Calculated properties

Co5PdS8 (No. 216) / r2SCAN meta-GGA / optical reflectivity R at 450 nm 41 % / optical reflectivity R at 550 nm 44 % / optical reflectivity R at 633 nm 44 % / optical reflectivity R at 650 nm 44 %
Y4PTe3 (No. 65) / r2SCAN+rVV10 / atomic volume 27.5 Å³/atom
full-Heusler Co2CrGa / r2SCAN meta-GGA / unscreened Drude plasma energy 2.97 eV / first (lowest) plasmon energy 16.62 eV / solar absorptivity of the opaque material 44 % / daylight transmittance of a 10 nm film 13 % / avg. Im ε_inter for λ from 800 to 2500 nm 31
ordered Na1.5Li0.5ZrO3 (No. 12) / r2SCAN meta-GGA / mh at 2° to [100] 2.7 mₑ / hole mass along the b-axis 3.2 mₑ / hole effective mass at 2° from the c* axis 8.7 mₑ
Ti3NbGa2C2 (No. 156) / r2SCAN meta-GGA / ε1 at 633 nm 6.4 / imaginary relative permittivity (2nk) at 633 nm 20
MgZn2Sb2 (No. 164) / r2SCAN meta-GGA / average Bader charge of Mg 1.58 e / average Bader charge of Zn 0.38 e / average Bader charge of Sb -1.18 e
C12H16Br2O2 (No. 2) / r2SCAN+rVV10 / average volume of carbon atoms by Bader partitioning 8.9 Å³ / average volume of hydrogen atoms by Bader partitioning 6.4 Å³ / average volume of oxygen atoms by Bader partitioning 15.5 Å³ / average volume of bromine atoms by Bader partitioning 33.4 Å³
CaTa2O6 (No. 136) / r2SCAN meta-GGA / minimum Ta–O interatomic distance 1.99 Å / minimum Ca–O interatomic distance 2.23 Å
RbK2NpS4 (No. 10) / r2SCAN+rVV10 / me* 9.20 mₑ
Rb2UZr2Se6 (No. 12) / r2SCAN+rVV10 / atomic volume 30.2 Å³/atom
Na3IrF6 (P21/c) / r2SCAN meta-GGA / energy above the hull (EAH) 4 meV atom⁻¹ / crystal binding energy relative to isolated atoms 4.03 eV atom⁻¹ / density 4.92 g cm⁻³ / formation energy with SOC -2.480 eV atom⁻¹
C8H11N4NaO8 (No. 2) / r2SCAN+rVV10 / energy above the hull (EAH) 78 meV atom⁻¹ / crystal binding energy relative to isolated atoms 4.84 eV atom⁻¹ / density 1.81 g cm⁻³
BaGeF6 (No. 166) / r2SCAN shifted to the HSE06 gap / ordinary refractive index at 589 nm 1.49 / refractive index along the c axis at 589 nm 1.48
Rb3K3MgCl8 (No. 166) / r2SCAN+rVV10 / atomic volume 33.0 Å³/atom
HfCrC (P-62m) / r2SCAN meta-GGA / average Bader charge of Hf 1.56 e / average Bader charge of Cr 0.30 e / average Bader charge of C -1.85 e
Hg2Cd3SeS4 (I-4m2) / GW (G0W0@r2SCAN) / calculated smallest direct gap 1.08 eV / Z(VBM) 0.72 / quasiparticle residue at the bottom of the conduction band 0.76 / bandgap calculated with spin–orbit coupling (SOC) 1.04 eV / calculated minimum vertical band gap in the presence of SOC 1.04 eV
Ti2MoCu (P4/mmm) / r2SCAN meta-GGA / plasma frequency ωp 4.74 eV / Fermi velocity vF (rms) 3.76 ×10⁵ m/s / ρ0 × λ 8.60 ×10⁻¹⁶ Ω m² / lowest Drude plasma frequency 4.59 eV / maximum plasma frequency 4.81 eV / ρ × λ (best axis) 8.18 ×10⁻¹⁶ Ω m²
Sr2NiAuSn4 (No. 38) / r2SCAN meta-GGA / occupation n_3d per Ni atom 9.0 / centre of gravity of the occupied Ni 3d states with respect to the Fermi energy -1.78 eV / occupation n_5d per Au atom 9.7 / centre of gravity of the occupied Au 5d states with respect to the Fermi energy -5.10 eV / occupation n_5s per Sn atom 1.5 / centre of gravity of the occupied Sn 5s states with respect to the Fermi energy -7.51 eV
Pt2Mo-type VNi2 (Immm) / r2SCAN meta-GGA / interband contribution to ε2 at 3 eV 21 / interband contribution to ε2 at 5 eV 8.0
SrTiRh (No. 129) / r2SCAN meta-GGA / ΔHf -0.46 eV atom⁻¹
Sn2AsSe (No. 141) / r2SCAN+rVV10 / centre of gravity of the occupied As 4p states with respect to the Fermi energy -3.34 eV / occupation n_4p per Se atom 4.5 / centre of gravity of the occupied Se 4p states with respect to the Fermi energy -3.53 eV
Ba5PdAu (No. 15) / r2SCAN meta-GGA / g(EF) 0.53 per eV per atom
FeCo2Ir (No. 123) / r2SCAN meta-GGA / bulk modulus K 228 GPa
AuAl7 (No. 225) / r2SCAN meta-GGA (remark: metallic, and in good metals electrons carry most of the heat) / B/G 1.97 / longitudinal elastic wave velocity (vl) 5.88 km s⁻¹ / transverse elastic wave velocity vt 3.24 km s⁻¹ / average sound velocity 3.61 km s⁻¹ / Debye temperature 427 K / κ_min 1.1 W/m·K